When the aqueous conversion of [Pb(H2PO4)2(H2O)3] (roughly square pyramidal, singlet, ligand bound by 2 phosphoryl O, protonated at phosphoryl O ×4) to [Pb(H2PO4)2(H2O)] (trigonal pyramidal, singlet, ligand bound by 2 phosphoryl O, protonated at phosphoryl O ×4) (balanced by liquid water; ligand, in any protonation state: phosphate) is calculated with PBE0-D3(BJ)/SMD//B3LYP-D4 with no outer waters (remark: not checked against measurements), the standard Gibbs energy change at 25 °C is -9.1 kJ/mol.
When thermal ALD, Ni(iPr-dad)2 → (CH<sub>3</sub>)<sub>3</sub>CNH<sub>2</sub>, Ni on Ni(111) (doses: 10 Pa for 2 s then 100 Pa for 10 s, with 5 s purges, iPr-dad: 1,4-diisopropyl-1,4-diazabutadiene) is calculated with a mean-field microkinetic model on RPBE//rev-vdW-DF2 (worse than guessing on published processes) (remark: this model missed its lab check; the model has no sink for the precursor's carbon, so any that stays limits growth; no growth of Ni; that may be false, as this functional puts deposition too far uphill), the net Ni growth per cycle (100 °C) is 0.00 atoms/nm², the net Ni growth per cycle (200 °C) is 0.00 atoms/nm², the net Ni growth per cycle (300 °C) is 0.00 atoms/nm² and the net Ni growth per cycle (400 °C) is 0.00 atoms/nm².
When the band of the bend of SiH bonded to three Ru (mixed with the antisymmetric stretch of H bonded to Ru and Si; symmetric stretch of H bonded to Ru and Si; the highest in wavenumber of 3 such; one mode per cell) at the reacting site before the step Cl* + SiH3* → SiH3Cl (earlier: SiH3Cl dissociates at its bond to Cl) on bare (0001)-oriented Ru (1.0 nm² surface cell) is calculated with r2SCAN+rVV10, the share of the named motion in the band is 42 %.
When the band of the bend of OH bonded to two Hf (the 4th highest in wavenumber of 5 such; one mode per cell) at the reacting site after the step O-H* + O-HfCl3* → (O)2HfCl2* + HCl (earlier: HfCl4 binds at O-H and loses Cl as HCl) on amorphous HfO<sub>2</sub> with 6.7 OH/nm² (1.2 nm² surface cell) is calculated with r2SCAN+rVV10 (remark: such values missed their lab check in r2SCAN+rVV10; one small patch, and a learned potential made the glass; the product may have lower forms), the harmonic wavenumber is 755 cm-1.
When the V<sub>O</sub>–N<sub>O</sub> center in theta-Al<sub>2</sub>O<sub>3</sub> (charge 0, spin 1/2, on the O site with 3 Al at a mean 1.83 Å and the O site with 4 Al at a mean 1.93 Å, about Cs symmetry, nucleus: N with 4 Al at 1.83 to 1.92 Å, part of the defect, 4.12 Å from the atom with the most spin) is calculated with HSE06 (remark: this charge is never the stable one), the net p spin on the atom (in its PAW sphere) is 0.025 electrons.
We ran PBEsol on HSE06 geometries on the Zn<sub>Ga</sub>–Cd<sub>Ga</sub> center in GaN (charge 0, spin 1, about C1 symmetry, nucleus: N with 3 Ga at 1.94 to 1.95 Å and 1 Cd at 2.23 Å, 3.57 Å from the atom with the most spin) and found that its isotropic ¹⁴N hyperfine coupling a is 2.65 MHz, its axial ¹⁴N hyperfine coupling b (A∥ = a + 2b) is 3.80 MHz, its quadrupole coupling eQVzz/h of ¹⁴N is 0.47 MHz and its net spin on the atom (in its Voronoi cell) is 0.197 electrons.
We ran PBEsol on the band of the N-H stretch of NH bonded to two Si (one mode per cell) at the reacting site after the step N-H* + Hf(OMe)4 → N-Hf(OMe)3* + MeOH on β-Si<sub>3</sub>N<sub>4</sub>(0001) with 6.0 NH<sub>2</sub>/nm² and 6.0 NH/nm² (1.5 nm² surface cell) (remark: the product may have lower forms) and found that its mean length of the stretching bonds is 1.026 Å.
When HCOOH* dissociation into CHOH* + O* on the Ir(211) surface at an acac coverage of 1.6 nm⁻² (1.82 nm² cell, acac: acetylacetonate) is calculated with r2SCAN+rVV10//rev-vdW-DF2 (remark: the same calculation in rev-vdW-DF2 missed its lab check on clean surfaces' barriers; the layer rearranges into a lower form than its reference; the layer has a lower arrangement that the search missed; counts from the reactant's rearranged layer; the top may be too high, as its layer is in a higher form than the reactant's; the search may have missed a lower arrangement of the layer), the activation barrier from the adsorbed reactant is 0.80 eV.
When the reaction TiCpCl3* → TiCpCl2* + Cl* on Al-terminated γ-TiAl(110) precovered with 6.6 H per nm² (supercell area of 1.37 nm²) is calculated with optB88-vdW//rev-vdW-DF2 (remark: the same calculation in rev-vdW-DF2 missed its lab check on clean surfaces' barriers; counts from the reactant's rearranged layer; the top may be too high, as its layer is in a higher form than the reactant's; it binds differently on the clean surface; the clean surface's value is doubtful), the energy of the transition state less that on the clean surface, both relative to the gas is -0.91 eV.
When Pd substituting for one Cu atom at a depth of 5.4 Å in Cu(100) is calculated with rev-vdW-DF2, the height of Pd above the clean surface's top atoms is -5.33 Å, the displacement of Pd from the lattice site is 0.03 Å, the distance from Pd to the nearest Cu is 2.58 Å, the Bader charge of Pd is -0.38 e and the largest displacement of a host atom is 0.07 Å.
When the reaction CH2* → CH* + H* (decomposition of an adsorbed fragment; the group's H moves to a surface Ge atom that is bonded to its site) bridging neighbouring atoms of two dimers in one row (Ge and Ge) on otherwise clean germanium (001)-(2×1) surface (2.56 nm² supercell) is calculated with r2SCAN+rVV10 (remark: the surface rearranged as it relaxed), the zero-point correction to the activation barrier is -0.21 eV.
When an O atom (neighbours Ga at 1.94 Å (which has 4 O), Zn at 1.96 Å (4 O), Zn at 1.97 Å (4 O), Zn at 2.01 Å (3 O); 2.57 Å from the defect) at an O vacancy (charge +2; the missing O was bonded to 4 Zn; nearest metals Zn at 2.4 Å, Zn at 2.8 Å, Zn at 3.0 Å, Zn at 3.1 Å and Ga at 3.6 Å) in a-InGaZnO (In:Ga:Zn = 1:3:6) is calculated with LAK ΔSCF on r2SCAN geometries (remark: not checked against measurements; a learned potential made the glass; includes a lasting rearrangement of the glass; without the cell's charged background, about 0.2 eV higher per unit of positive charge), the core-level O 1s binding-energy shift (relative to its element's mean in the defect-free film) is 0.80 eV.
When an O atom (neighbours Ga at 1.82 Å (which has 4 O), In at 2.15 Å (6 O), In at 2.35 Å (6 O), In at 2.52 Å (7 O)) in a-InGaZnO (In:Ga:Zn = 3:2:1) (pristine structure from quench run 4, 1 eV line broadening, absolute energy scale set by the measured peak of ZnO) is calculated with r2SCAN with a full core hole (remark: such values missed their lab check; a learned potential made the glass), the onset of the O K-edge absorption (where the cross-section reaches 0.25 Mb) is 531.93 eV, the centroid of the O K-edge absorption (over 528 to 548 eV) is 538.32 eV, the peak energy of the O K-edge absorption (1st of 3 peaks) is 534.3 eV, the peak energy of the O K-edge absorption (2nd of 3 peaks) is 538.5 eV and the peak energy of the O K-edge absorption (3rd of 3 peaks) is 542.2 eV.
We ran LAK on r2SCAN geometries on an In atom (with a share of the trapped electrons; neighbours O at 2.12, 2.15, 2.22 and 2.25 Å; nearest metal Ga at 2.64 Å; 3.7 Å from the defect) at interstitial H (charge -1; as a hydroxyl; nearest metals Ga at 2.4 Å, Ga at 2.5 Å, Ga at 2.8 Å, In at 2.9 Å and In at 3.2 Å) in amorphous In-Ga-O with In:Ga = 1:2 (remark: such values missed their lab check, which had only other elements; a learned potential made the glass; metals trap two of the electrons, and in HSE06 such forms are almost never as stable as charge +1; includes a lasting rearrangement of the glass) and found that its quadrupole coupling C_Q of ¹¹⁵In is -264 MHz and its field-gradient asymmetry η is 0.14.
We ran B3LYP-D4/C-PCM on the fourth transition state in the aqueous cleavage of the Si-N bond of SiF2-NH in the ring SiF2NH(SiH2NH)3 (a cluster model of silicon nitride) by water (3 further explicit waters, in pure water, associative path; at this point: Si-N breaks) and found that its Si-N distance (bond to the leaving group) is 2.459 Å and its magnitude of the imaginary frequency is 140 cm-1.
When the gas-phase protolysis RhH(CO)4 + CH3SH → Rh(CH3S)(CO)4 + H2 is calculated with PW6B95-D3(BJ)//ωB97X-D3(BJ) (remark: the same calculation in ωB97M-V missed its lab check on transition metals' reaction enthalpies), the reaction enthalpy at 298 K is 10.9 kJ/mol.
We ran r2SCAN on an O atom (neighbours Ga at 1.89 Å (which has 4 O), Ga at 1.93 Å (4 O), Ga at 1.98 Å (4 O); 2.02 Å from the defect) at an O vacancy (charge +2; the missing O was bonded to 3 Ga; nearest metals Ga at 2.3 Å, Ga at 2.3 Å, Ga at 2.5 Å, Ga at 3.1 Å and Ga at 3.1 Å) in amorphous Ga<sub>2</sub>O<sub>3</sub> (remark: such values missed their lab check; a learned potential made the glass) and found that its quadrupole coupling C_Q of ¹⁷O is 5.15 MHz and its field-gradient asymmetry η is 0.60.
We ran HSE06 on an O vacancy holding one H (charge 0; as H on metal; the missing O was bonded to 1 Ga and 3 Zn; nearest metals Ga at 2.0 Å, Zn at 2.0 Å, Zn at 2.3 Å, Zn at 2.4 Å and Ga at 3.6 Å) in amorphous Ga-Zn oxide (Ga:Zn = 1:2) (remark: not checked against measurements; a learned potential made the glass) and found that its energy relative to the mean of the two neighbouring charge states (positive if this form is never stable) is 0.46 eV.
We ran HSE06 on r2SCAN geometries on a Zn atom (bonded to 4 O; 2.35 Å from the defect) at interstitial H (charge +1; as a hydroxyl; nearest metals Zn at 2.3 Å, Zn at 2.3 Å, Zn at 2.6 Å, Zn at 2.9 Å and In at 3.0 Å) in amorphous In-Zn oxide (In:Zn = 1:1) (remark: such values missed their lab check; a learned potential made the glass) and found that its quadrupole coupling C_Q of ⁶⁷Zn is 19.1 MHz.
When a surface W atom (bonded to 10 W, and to Cl of the adsorbate; level with the adsorbate-free surface's top heavy atom; one of 3 alike) beside intact adsorbed SiCl4 on bare W(110) (coverage 0.88 per nm²) is calculated with r2SCAN ΔSCF on r2SCAN+rVV10 geometries (remark: its lab check passed, but had no case like this; at best metastable, as a reacted form is lower), the core-level W 4f7/2 binding energy (from the Fermi level, calibrated to one measured line) is 31.20 eV, the core-level W 4f7/2 binding-energy shift (relative to the substrate's own line) is -0.19 eV, the initial-state part of the W 4f7/2 shift (relative to the substrate's own line) is -0.01 eV and the final-state (screening) part of the W 4f7/2 shift (relative to the substrate's own line) is -0.18 eV.
We ran RPBE//rev-vdW-DF2 on CH<sub>3</sub>CO on Rh(100) (remark: the same calculation in rev-vdW-DF2 missed its lab check) and found that its formation energy (against CH4(g), H2O(g) and H2(g)) is 2.14 eV.
We ran binary-encounter-Bethe (BEB) theory on G0W0 levels//ωB97X-D3(BJ) on gaseous Al(SiMe3)Cl2 (name: dichloro(trimethylsilyl)aluminium) (remark: not checked against measurements) and found that its electron-impact ionization rate coefficient (Maxwellian electrons, kT = 2 eV) is 5.1e-16 m³/s, its electron-impact ionization rate coefficient (Maxwellian electrons, kT = 3 eV) is 4.6e-15 m³/s, its electron-impact ionization rate coefficient (Maxwellian electrons, kT = 5 eV) is 3.2e-14 m³/s and its electron-impact ionization rate coefficient (Maxwellian electrons, kT = 10 eV) is 1.7e-13 m³/s.
When a Zn atom (bonded to 4 O at 1.91 to 2.01 Å) in amorphous In-Zn-O with In:Zn = 5:1 (no defects, quench #6) is calculated with LAK on r2SCAN geometries (remark: such values missed their lab check; a learned potential made the glass), the quadrupole coupling C_Q of ⁶⁷Zn is 19.0 MHz.
When AlCl2 adsorbed on Al/Co-terminated CoAl(110) precovered with 5.5 P per nm² (0.91 nm² cell) is calculated with r2SCAN+rVV10//rev-vdW-DF2 (remark: the same calculation in rev-vdW-DF2 missed its lab check on clean surfaces; the energy of spin polarization is rev-vdW-DF2's; the program warned about an electronic state; the slab's lower magnetic state isn't used), the formation energy (against Al(s), HCl(g) and H2(g)) is -4.11 eV and the change in adsorption energy from the clean surface (positive if weaker) is 0.00 eV.
We ran r2SCAN+rVV10 on the reaction Si-O + H2 → Si-H + H-O of one molecule with one Si-O bond in low-density SiO<sub>2</sub> glass (for one 1.62 Å Si–O bond chosen for its low-energy transition state, attacked Si coordinated by 4 O, leaving O by 2 Si, Si–O–Si angle 129°) (remark: this method missed its lab check on reaction energies; the glass is a bond-switching model) and found that its reaction energy (from the free gas and the empty glass, negative if favourable) is 1.40 eV.
When an In atom (bonded to 6 O; 2.68 Å from the defect) at interstitial H (charge -1; as a hydroxyl; nearest metals In at 2.5 Å, In at 2.7 Å, In at 2.7 Å, In at 2.7 Å and In at 2.8 Å) in amorphous In-Ga-O with In:Ga = 2:1 is calculated with r2SCAN (remark: such values missed their lab check, which had only other elements; a learned potential made the glass; metals trap two of the electrons, and in HSE06 such forms are almost never as stable as charge +1; includes a lasting rearrangement of the glass), the quadrupole coupling C_Q of ¹¹⁵In is 199 MHz and the field-gradient asymmetry η is 0.47.
When Fe<sub>Si</sub> in zinc-blende SiC (3C polytype, charge 0, spin 2, about C3v symmetry, nucleus: Si with 4 C at 1.86 to 1.89 Å, 3.09 Å from the atom with the most spin, mean of 6 alike) is calculated with r2SCAN on HSE06 geometries (remark: may be spin-contaminated), the net spin on the atom (in its Voronoi cell) is 0.023 electrons.
When Co on Ti's site in tetragonal SrTiO3 (I4/mcm) (charge +1, spin 1, about C1 symmetry, nucleus: Co with 6 O at 1.75 to 1.99 Å, part of the defect and with the most spin) is calculated with DD-PBE0 on HSE06 geometries (remark: a lower, rearranged state exists; some of the distortion may be the host's own), the net spin on the atom (in its Voronoi cell) is 1.552 electrons.
When Se<sub>C</sub> in monoclinic B<sub>4</sub>C (Cm, No. 8) (substitutional 2a site bonded to 6 B, mean bond length at the site 1.74 Å, chemical-potential limit that minimises the formation energy, μ_Se − μ_Se(elemental) = -0.64 eV, μ_C − μ_C(elemental) = -0.55 eV) is calculated with r2SCAN with HSE06 band edges (remark: not converged with the cell's size; an unsure finite-size correction; not checked against measurements), the formation energy with Fermi level at valence band top (charge -3) is 17.22 eV.
We ran rev-vdW-DF2 on H loss from adsorbed CH<sub>3</sub>CCH to give CH<sub>3</sub>CC* and H* on the Al/Ni termination of NiAl(110) after preadsorption of 5.3 Al(CH<sub>3</sub>)/nm² (supercell area of 0.94 nm²) (remark: this method missed its lab check on clean surfaces' barriers; the layer rearranges into a higher form than its reference, and a lower one may exist; any barrier to entering the layer is left out) and found that its energy of the transition state relative to the gas-phase reactant is -0.08 eV.
When a Zn atom (bonded to 5 O; 3.92 Å from the defect) at an O vacancy (charge +2; the missing O was bonded to 2 In and 2 Zn; nearest metals In at 1.8 Å, Zn at 2.0 Å, Zn at 2.3 Å, In at 3.0 Å and Ga at 3.3 Å) in a-InGaZnO (In:Ga:Zn = 2:3:1) is calculated with HSE06 on r2SCAN geometries (remark: such values missed their lab check; a learned potential made the glass), the quadrupole coupling C_Q of ⁶⁷Zn is 20.6 MHz.
We ran DD-RSH-CAM on Re on Ti's site in tetragonal PbTiO3 (P4mm) and found that its distance from the Re atom to its nearest neighbour, O (charge 0) is 1.91 Å and its displacement of the Re atom from the lattice site (charge 0) is 0.29 Å.